Computed values

interstitial Mg in Si-rich a-SiN:H (13 at.% H), q = 0, ensemble mean over amorphous models, lowest-energy site in each; PBEsol on r2SCAN geometries (remark: not checked against measurements; the glass is a bond-switching model); dissolution energy relative to bulk Mg: -0.08 eV; solution energy relative to a free Mg atom: -1.80 eV
clean TiN(100), reaction MoO2Cl2 → MoO2Cl* + Cl* at a full inhibitor layer of butylphosphonic acid (bound by BuPO3H2 → PC4H10O3* + ½ H2; 5.6 per nm²), supercell area 1.78 nm², p_gas = 10 Pa; transition-state theory on optB88-vdW//r2SCAN+rVV10 (remark: not checked against measurements; from a constrained structure, not a true saddle; its electronic state is in doubt; with estimated vibrations); log10 k_fwd (k_fwd in s⁻¹, adsorbed reactant) at 400 °C: -37.3
cyclo[C(C(CH2)(CH3))CHCHC(CH3)CHCH]* → cyclo[C(C(CH2)2)CHCHC(CH3)CHCH]* + H* on Ru(10-15); harmonic transition-state theory on rev-vdW-DF2 (remark: this method missed its lab check on barriers); log10 of the forward rate constant in s⁻¹ at 200 °C: 10.5; log10 of the forward rate constant in s⁻¹ at 300 °C: 10.9; log10 of the forward rate constant in s⁻¹ at 400 °C: 11.2; log10 of the site-normalized backward rate constant in s⁻¹ at unit coverages, 300 °C: 6.2; log10 of the reactive uptake coefficient per gas-surface collision at T = 300 °C: 0.0
Mo(110)/Ir(111) bcc/fcc interface, stacking from bottom to top, 11:12 coincidence cell, strain ≤ 1.8%, close-packed rows rotated by 13° from one crystal to the next; r2SCAN + Landauer transport (remark: this method missed its lab check; an idealized interface); specific resistance: 0.992 fΩ m²; 1 − T̄ for electrons incident from the lower Mo (T̄ = mean transmission probability): 49.2 %; ⟨R⟩ for electrons impinging from the top Ir lead: 68.7 %; specific Landauer conductance (per unit area): 0.5938 ×10¹⁵ S/m²
Ba-doped rutile TiO2 with 1 Ba replacing Ti and 2 interstitial H per 16 formula units, most favorable arrangement found, P1 symmetry, no external stress; DFT-PBEsol (remark: not checked against measurements; the rutile cell is partly reconstructed; the rutile cell can't hold a distortion that may lower it); softest optical mode frequency at Γ (50 atoms per cell, LO-TO splitting not included): 46 1/cm; highest zone-centre optical phonon frequency in the 50-atom cell without LO-TO splitting: 3314 1/cm
amorphous indium gallium zinc oxide with an atomic ratio of In:Ga:Zn = 5:1:6, O atom (bonded to 1 In and 3 Zn at 1.99 to 2.25 Å), quenched, defect-free, sample ID 4; HSE06 on r2SCAN geometries (remark: such values missed their lab check; a learned potential made the glass); ¹⁷O quadrupolar coupling constant C_Q: -1.40 MHz
aqueous ligand exchange reaction [MoO4]²⁻ + C4H6O5 → [MoO2(C4H3O5)(OH)]²⁻ + H2O, ligand, in any protonation state: L-malate; ωB97M-V/C-PCM//B3LYP-D4 with no outer waters (remark: not checked against measurements, and ωB97M-V/SMD's mean absolute error on binding constants is 8.1 log units); log K_eq at 25 °C: 15.4
5L-WSe2 in the AbA/BaB/AcA/BaB/AbA stacking configuration, stacking listed bottom to top, anions in uppercase; HSE06-D3(BJ) on r2SCAN+rVV10 geometries (remark: not checked against measurements); potential step (top vacuum minus bottom vacuum): -0.1 mV; 2D polarization P_z (+z upward, normal to the layers): -0.001 pC/m